Compound, Symmetry, Case, Method, Remark, Result
MgPdO3, R-3, temperature: 300, "Boltzmann equation in PET-MAD, on a structure that the potential relaxed and DFT didn't", -, share of the lattice thermal conductivity that is tunnelling between modes at 300 K by the Boltzmann equation in a learned potential 1.17 %; share of the heat-carrying phonons' scattering that is by four-phonon collisions at 300 K by the Boltzmann equation in a learned potential 4.1 %; free path beyond which half of the heat is carried at 300 K by the Boltzmann equation in a learned potential 70.3 nm; lattice thermal conductivity along a at 300 K by the Boltzmann equation in a learned potential 22.52 W/(m K); lattice thermal conductivity along b at 300 K by the Boltzmann equation in a learned potential 22.52 W/(m K); lattice thermal conductivity along c at 300 K by the Boltzmann equation in a learned potential 16.10 W/(m K)
zinc-blende cobalt mononitride, -, -, HSE06 hybrid DFT, -, computed band gap 0.00 eV
sulvanite Cu3VS4, P-43m, "temperature: 300, grain: 50", Boltzmann equation in r2SCAN+rVV10, -, "mean lattice thermal conductivity at 300 K by the Boltzmann equation in r2SCAN 10.85 W/(m K); lattice thermal conductivity in its worst direction at 300 K by the Boltzmann equation in r2SCAN 10.85 W/(m K); ratio of the best direction's lattice thermal conductivity to the worst's at 300 K by the Boltzmann equation in r2SCAN 1.00; mean width of the phonons, as a share of their frequency, at 300 K by the Boltzmann equation in r2SCAN 1.43 %; share of the lattice thermal conductivity that is tunnelling between modes at 300 K by the Boltzmann equation in r2SCAN 1.14 %; mean lattice thermal conductivity in r2SCAN with dispersion forces at 300 K in grains of 50 nm 3 W/(m K)"
O6 Pt2 Ti1 (03-32) surface, P321, -, r2SCAN+U, -, surface energy 1.65 J/m2
La1 Na1 O6 Sc1 Ta1, Pc, -, DFT-LDA, -, volume 12.2 Å³/atom
Bi2 Si1 Te4, R-3m, -, HSE06+D3, -, energy of formation -0.11 eV/atom
Hg2CdSe2S, Cmc21, -, r2SCAN+rVV10, -, energy of formation -0.39 eV/atom
Hf2 In1 P1, P63/mmc, spin-orbit: if heavy, "Ziman's formula (on r2SCAN's electron-phonon coupling, with PBEsol's spin-orbit correction)", -, "rise of the phonon-limited resistivity with temperature at 300 K in r2SCAN, with any correction for spin-orbit coupling 0.351 % per K"
PbInTeI, R3m, start: r²SCAN, GW (G0W0@r2SCAN), -, computed band gap 0.96 eV
C1 Ga3 N3 Si1, Pm, -, Boltzmann equation in r2SCAN, -, "share of the lattice thermal conductivity that is tunnelling between modes at 300 K by the Boltzmann equation in r2SCAN 0.06 %; ratio of the best direction's lattice thermal conductivity to the worst's at 300 K by the Boltzmann equation in r2SCAN 1.26; lattice thermal conductivity in its worst direction at 300 K by the Boltzmann equation in r2SCAN 120.88 W/(m K); mean width of the phonons, as a share of their frequency, in r2SCAN at 300 K 0.3 %; mean lattice thermal conductivity in r2SCAN at 300 K 133.26 W/(m K)"
As1 Cl1 Zn2 (101) surface, I-42d, -, r2SCAN+rVV10, -, surface energy 0.44 J/m2
Al2 B2 O7 Sr1, R-3c, -, "r2SCAN, of the electrons alone, at long wavelengths", -, birefringence 0.070; refractive index 1.538
N2 Sc1 Zr1, P63/mmc, -, DFT (PBEsol), -, bulk modulus 239 GPa
As1 B1 Be2 Se2, Cmc21, -, HSE06 hybrid DFT, -, net moment 0.00 μB/atom
1T-titanium(IV) selenide, P-3m1, -, "r2SCAN+D4, for the best-conducting or the mean polarisation", above a zero of ε1 at 0.35 eV that is too damped to count, energy of the lowest plasmon for the best-conducting or the mean polarisation 6.97 eV
Ge3 Ni2 O8 (001) surface, C2/m, -, r2SCAN+U, -, surface energy 0.56 J/m2